First-principles data

| compound | space group | system | functional | minimum He-Co distance [angstrom] | He offset from the nearest ideal Co position [angstrom] | He hop length [angstrom] |
|---|---|---|---|---|---|---|
| Co | P6$_3$/mmc | He interstitial migration, FM state, at the energy maximum along the 3D migration path, He 3-fold coordinated to Co | RPBE | 1.72 | 1.46 | 1.47 |